At the r2SCAN+rVV10 level, OPScZn in R-3m shows a crystal density of 4.50 g/cm3, a decomposition energy (negative if stable) of 85 meV atom⁻¹ and an atomisation energy per atom of 5.01 eV/atom.